1. PbBi$_2$Te$_2$Se$_2$ (P2/m, No. 10): GFN1-xTB (tight binding) bulk modulus B$_0$ 56 GPa
2. Nb2WRh3Al6 (Cmmm): DFT (PBEsol) bulk modulus B$_0$ 185 GPa
3. intermetallic Mo$_2$MnV$_2$Co (C2/m, No. 12): r2SCAN meta-GGA bulk modulus B$_0$ 257 GPa
4. V$_5$InC$_2$ (vanadium indium carbide) (Immm, No. 71): DFT (PBEsol) bulk modulus B$_0$ 217 GPa
5. MnFe2Ni2 (P4/mmm): DFT (PBEsol) (remark: doubtful: it relaxed to a cell whose proportions differ from the given one's by over 8%) bulk modulus B$_0$ 206 GPa
6. TiWN (titanium tungsten nitride) (I4$_1$md, No. 109): DFT (PBEsol) bulk modulus B$_0$ 270 GPa
7. ordered SiTe$_{1.5}$S$_{0.5}$ (P1, No. 1): r2SCAN+D3(BJ) bulk modulus B$_0$ 13 GPa
8. ordered Sr$_{0.5}$Ca$_{0.5}$AgAs (P$\bar{3}$m1, No. 164): PET-OMAD-S (machine-learned potential) bulk modulus B$_0$ 55 GPa
9. intermetallic Sc$_5$RhIn$_4$ (P4/mmm, No. 123): PET-OMat-S (machine-learned potential) bulk modulus B$_0$ 73 GPa
10. intermetallic Hf$_4$RuRh$_3$ (I4/mmm, No. 139): DFT (PBEsol) bulk modulus B$_0$ 197 GPa
11. Ca$_2$Cu$_4$Ga$_3$Si (calcium copper gallium silicide) (P$\bar{4}$m2, No. 115): HSE06 hybrid DFT bulk modulus B$_0$ 63 GPa
12. intermetallic Ti$_5$Mn$_4$Cu (P4/mmm, No. 123): PET-OMat-S (machine-learned potential) bulk modulus B$_0$ 147 GPa
13. ordered Mg$_{0.4}$Zn$_{0.6}$S$_{0.2}$Te$_{0.8}$ (R3m, No. 160): PET-OMat-S+D3(BJ) (machine-learned potential) bulk modulus B$_0$ 47 GPa
14. Sb$_4$SiSe$_2$S$_6$ (R3m, No. 160): DFT (PBEsol) bulk modulus B$_0$ 39 GPa
15. SrNi$_2$Si$_2$ (strontium nickel silicide) (I4/mmm, No. 139): DFT (PBEsol) bulk modulus B$_0$ 90 GPa
16. strontium lead aluminum oxide SrPbAl₂O₆ (Fm-3m): DFT (PBEsol) bulk modulus B$_0$ 159 GPa
17. intermetallic Ti$_4$Ru$_5$Al (P4/mmm, No. 123): PET-MAD-S 1.6 (machine-learned potential) bulk modulus B$_0$ 174 GPa
18. Rb$_2$CaZn$_2$Se$_4$ (rubidium calcium zinc selenide) (C2/m, No. 12): HSE06 hybrid DFT bulk modulus B$_0$ 26 GPa
19. BaAu$_2$SnSb (barium gold tin antimonide) (I$\bar{4}$m2, No. 119): PET-OMAD-S (machine-learned potential) bulk modulus B$_0$ 67 GPa
20. intermetallic Mn$_4$Fe$_4$Co (I4/mmm, No. 139): PET-OMat-S (machine-learned potential) bulk modulus B$_0$ 171 GPa
21. ordered ScIn$_{0.5}$Ga$_{0.5}$O$_3$ (R$\bar{3}$, No. 148): MACE-MPA-0+D3(BJ) (machine-learned potential) bulk modulus B$_0$ 139 GPa
22. Ga5NAs4 (Imm2): PET-OMAD-S (machine-learned potential) bulk modulus B$_0$ 75 GPa
23. intermetallic TiTa$_4$Mo$_5$ (P4/mmm, No. 123): PET-OMAD-S (machine-learned potential) bulk modulus B$_0$ 202 GPa
24. GaB3N3P (P3m1): DFT (PBEsol) bulk modulus B$_0$ 235 GPa
25. ordered PbSbO$_2$I$_{0.5}$Cl$_{0.5}$ (Amm2, No. 38): HSE06 hybrid DFT bulk modulus B$_0$ 34 GPa
26. intermetallic Ti$_4$PdAu (P4/mmm, No. 123): PET-OMat-S (machine-learned potential) bulk modulus B$_0$ 131 GPa
27. intermetallic TiAgAl$_2$ (I$\bar{4}$m2, No. 119): DFT (PBEsol) bulk modulus B$_0$ 114 GPa
28. CdCoOS (P4/nmm, No. 129): DFT (PBEsol) bulk modulus B$_0$ 93 GPa
29. Hf2ZrNi4Ge2Si2 (Imm2): PET-OMat-S (machine-learned potential) bulk modulus B$_0$ 160 GPa
30. Na$_6$CdGe$_2$ (sodium cadmium germanide) (C2/m, No. 12): DFT (PBEsol) bulk modulus B$_0$ 17 GPa
31. Ca$_4$GeTe$_3$S$_2$ (P1, No. 1): PET-OMAD-S (machine-learned potential) bulk modulus B$_0$ 42 GPa
32. Mg3Y3Au2Cu (P-62m): PET-OMAD-S (machine-learned potential) bulk modulus B$_0$ 68 GPa